First-principles data

SG4 gives SrSn3Ti4O12 (Amm2) (remark: doubtful) a conduction-band effective mass of 1.23 m_0.
Measurements on GaMg2 (hexagonal, P-62c) at ambient pressure find a = 7.87, c = 6.95 Å. PBEsol predicts that GaMg₂ (P-62c, hexagonal) (under an applied pressure of 4 GPa) (remark: doubtful: the cell's symmetry or starting geometry may have kept it from a lower structure) has a lattice parameter a of 7.602 Å, a unit cell dimension c of 6.578 Å, a mean nearest-neighbour (NN) spacing of 2.773 Å, a shortest bond length from Ga to its first coordination sphere of 2.703 Å and a longest Ga–X distance (X = first-shell neighbor) of 2.896 Å.
PBEsol+D3 predicts that Al₈AsP₇ (Fmm2, orthorhombic) has a calculated minimum direct energy gap of 1.405 eV.
LAK gives Ni₂Si₂TiW (P2₁/m, monoclinic) (under an applied pressure of 10 GPa) a DOS near E_F (about ±0.4 eV) of 0.563 states/eV per atom.
r2SCAN predicts that Fe₃Mn₃Ni₂Pt₂ (P4mm, tetragonal) (under an applied pressure of 6 GPa) has a magnetic moment of 2.12 Bohr magnetons per atom.
r2SCAN+rVV10 gives YPt2Ge2 (I4/mmm) a ΔH_f of -0.87 eV/atom.
WC gives Pb₄Se₅Sn (R-3m, rhombohedral) a calculated E_g of 0.18 eV.
PBEsol predicts that SrAg3 (Pnma) (remark: without LO-TO splitting) has a maximum zone-center phonon frequency (no LO-TO splitting) of 170 cm⁻¹.
LDA gives Hf₃Se₃Te₅Zr (P3m1, trigonal) (remark: doubtful: it includes the strain energy of another functional's geometry) a ΔH_f of -1.00 eV/atom.
LAK predicts that AlInIr₂Mg₂Ti₂ (P-4m2, tetragonal) ((001) in-plane biaxial strain of -0.5%) has a calculated minimum direct energy gap of 1.197 eV.
rMS-RPBEl gives Mn2FeGa (P4/mmm) (remark: doubtful) a ΔH_f of -0.12 eV/atom.
r2SCAN+rVV10 gives tantalum monosulfide (P6₃/mmc, hexagonal) a mean atomic volume of 15.2 Å³/atom.
HSE06 gives CHf₂ (P-3m1, trigonal) a mean atomic volume of 16.6 Å³/atom.
rVV10 gives Bi₂C₁₅O₁₅W₃ (P-1, triclinic) (under an applied pressure of 1.5 GPa) (remark: without LO-TO splitting) a maximum zone-center phonon frequency (no LO-TO splitting) of 2048 cm⁻¹.
EAM (force field) predicts that CoNiPt2 (P-6m2) has an incompressibility of 230 GPa.
rev-vdW-DF2 gives Cd₂Hg₂STe₃ (P3m1, trigonal) ((0001) plane strained biaxially by +1%, remaining dimensions unchanged) a strain-induced change in total energy of 1.812 meV atom⁻¹ and a ⟨σ_∥⟩ (tension positive) of 0.840 GPa.
PBEsol+DMFT gives FeRuZn₆ (Cmcm, orthorhombic) a calculated E_g of 0.00 eV.
rev-vdW-DF2 gives F₆NO₂Pd (Cmmm, orthorhombic) a mean atomic volume of 12.6 Å³/atom.
PET-MAD-S 1.6 (machine-learned potential) predicts that vanadium disulfide (P4₂/mnm, tetragonal) (applied [001]–[110] shear of +2.25%) has a strain-induced change in total energy of 2.161 meV atom⁻¹ and a τ of 1.752 GPa.
r2SCAN predicts that Ta4V3 (P6/mmm) has a C33 of 335.7 GPa, a C44 of 68.87 GPa, a ν_H of 0.366, a polycrystalline P-wave velocity of 4.691 km s⁻¹, an isotropic aggregate V_S of 2.155 km s⁻¹ and a Debye temperature derived from elastic moduli of 286.0 K.
r2SCAN gives Cd₂Mn₂SSe₃ (P1, triclinic) (-1.2% [001] uniaxial strain) a mean atomic volume of 26.0 Å³/atom.
PBEsol predicts that CoIn₂NiSn₂ (R3m, rhombohedral) ((11-20) in-plane biaxial strain of -0.8%) has a DOS near E_F (about ±0.2 eV) of 0.562 states/eV per atom, a strain-induced change in total energy of 1.320 meV atom⁻¹ and a ⟨σ_∥⟩ (tension positive) of -1.384 GPa.
PBEsol gives CaCo₄O₄Sr (I422, tetragonal) a DOS near E_F (about ±0.2 eV) of 0.323 states/eV per atom, a spin polarization near the Fermi level of -59.12 % and a largest single-site spin moment (m_max) of 0.873 μ_B.
PBEsol gives As₂Bi₂Hf₃Sc (P3m1, trigonal) a ΔH_f of -0.77 eV/atom.
rSCAN gives TlAlPo2 (I4/mcm) a harmonic average of the effective mass of holes over crystal directions of 0.492 m_0.
PBEsol predicts that Cu₂SiTe₄Zn (Ama2, orthorhombic) has an E_onset (α = 10 μm⁻¹) of 1.145 eV, a reflectance R at λ = 589 nm of 37.20 %, a real refractive index (589 nm) of 3.779, an extinction coefficient k at 589 nm of 1.111, a real refractive index (193 nm) of 1.389 and an extinction coefficient k at 193 nm of 2.288.
rMS-RPBEl gives GaRu₂U₂ (P4/mbm, tetragonal) a DOS near E_F (about ±0.2 eV) of 1.489 states/eV per atom.
PBEsol predicts that AsBaMn (P4/nmm, tetragonal) (under an applied pressure of 4.5 GPa) has a lattice parameter a of 3.890 Å, a D_calc of 7.025 g/cm^3, a mean nearest-neighbour (NN) spacing of 2.629 Å and a mean Ba-site bond distance (CN = 8) of 3.259 Å.
Experiment gives AuCu3 (Pm-3m) a formation enthalpy of -26.8 kJ/mol (L12). r2SCAN gives L12 AuCu₃ (Pm-3m, cubic) a ΔH_f of -0.04 eV/atom.
vdW-DF3-opt2 gives C₆H₈As₂O₄ (P2₁/c, monoclinic) a DOS near E_F (about ±0.4 eV) of 0.036 states/eV per atom.
LDA predicts that CeCu₂Ge₂La (P-6m2, hexagonal) has a calculated E_g of 0.00 eV.
HSE12 predicts that BiPSr₂Zn (Cmc2₁, orthorhombic) (under an applied pressure of 2 GPa) has a calculated minimum direct energy gap of 0.564 eV.